Simulation summary

Calculations on B6LaRu12 (R-3m) with LDA+SOC yield a V/N of 12.1 Å^3/atom.

With r²SCAN, we obtain for Te3Ti2 (R-3) (biaxially strained by +3% in the (10-10) plane) a V/N of 26.4 Å^3/atom.

With PET-OMat-S (machine-learned potential), we obtain for CdSeTe3Zn3 (Amm2) a V/N of 29.7 Å^3/atom.

With r²SCAN, we obtain for CrFeIr2 (Pmmm) (+1% biaxial strain in the (001) plane) (remark: doubtful) a V/N of 13.8 Å^3/atom.